[DFT-r2SCAN] CuAu-I ordered InGaAs2 [P-4m2], As on Ga's site, In and Ga in alternate (001) planes (the real alloy is mostly random), charge 0, atom: As with 4 As at 2.58 to 2.63 Å, part of the defect: ground-state q_Bader(As) = 0.25 e, Bader charge difference Δq of As (defective minus pristine crystal) = 0.94 e
[DFT-r2SCAN] α-GaN, pair made of substitutional arsenic on the nitrogen site and substitutional arsenic on the nitrogen site, charge 0, atom: As with 4 Ga at 2.24 to 2.27 Å, part of the defect: ground-state q_Bader(As) = -0.93 e
[DFT-r2SCAN] ZB GaAs, pair made of substitutional nitrogen on the arsenic site and an arsenic-on-gallium antisite defect, charge 0, atom: As with 3 As at 2.49 Å and 1 N at 3.00 Å, part of the defect: ground-state q_Bader(As) = 0.18 e, Bader charge difference Δq of As (defective minus pristine crystal) = 0.85 e
[DFT-r2SCAN] diamond-cubic Ge [Fd-3m], pair made of a substitutional nitrogen impurity and a substitutional arsenic impurity, at the measured lattice, charge 0, atom: As with 3 Ge at 2.45 to 2.46 Å and 1 N at 3.14 Å, part of the defect: ground-state q_Bader(As) = -0.34 e
[DFT-r2SCAN] SiC [F-43m], As on C's site at the extrinsic stacking fault on (111), charge state +1: QTAIM charge of As in the site adjacent to the fault plane = -2.03 e, distance between arsenic and its closest atom, for As on the site nearest the fault plane = 2.196 Å, Bader charge of As far from the fault = -2.02 e, shortest bond length of As in the bulk-like region away from the fault = 2.192 Å